[LDA] Hf₃N₂ (R3m): density of states within about 0.2 eV of the Fermi energy = 0.602 states/eV per atom
[SevenNet-0 (machine-learned potential)] In6TeS5, sheet, -1.5% uniaxial strain along a shortest lattice vector: strain-induced change in total energy = 0.902 meV atom⁻¹, uniaxial membrane stress (negative in compression) = -0.572 N/m
[HSEsol] MnCl2 (P-3m1), on the lattice of TiCl2: maximum spin magnetic moment on a single atom = 4.417 Bohr magnetons
[PBEsol] BaSr₂Ru₃O₉ (P4/mmm), under biaxial strain of -1% in the (100) plane (remark: doubtful): net magnetization = 0.15 μB/atom
[r2SCAN] TaS₂, 2D slab, both in-plane lattice constants changed by +0.8%: density of states within about 0.2 eV of the Fermi energy = 0.753 states/eV per atom, strain-induced change in total energy = 1.961 meV atom⁻¹, mean in-plane stress (σ_xx + σ_yy)/2 (negative in compression) = 1.335 N/m
[LDA] Cu₂Nb₃S₆Te (Amm2): atomic volume = 17.8 Å³ per atom
[PBEsol] HfGe₂Si₃N₈ (Pm), under biaxial strain of +1.6% in the (100) plane: lattice parameter along the a axis = 7.803 Å, unit-cell parameter b = 3.094 Å, length of lattice vector c = 7.960 Å, theoretical density = 5.055 g/cm³, mean nearest-neighbour (NN) spacing = 1.788 Å, shortest center-to-vertex distance in the Hf coordination polyhedron = 1.961 Å
[LDA] La₂ScTa (Pmm2), at the lattice parameters of La₂ScV (remark: doubtful): density of states within about 0.2 eV of the Fermi energy = 1.448 states/eV per atom
[Stillinger-Weber (force field)] Hg₅S₃SeTe (R3m): atomic volume = 27.2 Å³ per atom
[PBEsol] ScInAl₄N₆ (Cm): atomic volume = 11.7 Å³ per atom
[r2SCAN] Sr₂FeTaO₆ (P4/mmm): formation energy = -2.93 eV atom⁻¹
[PET-OMat-S (machine-learned potential)] ZrCrN₂ (P4/mmm): lowest optical-branch frequency at the BZ center (negative for an imaginary mode) = 131.5 1/cm